Calculated properties

B4 zinc monoxide, zinc-site antimony, charge +2, 1 unpaired electron | DFT-r2SCAN | Sb off-site displacement Δr 0.03 Å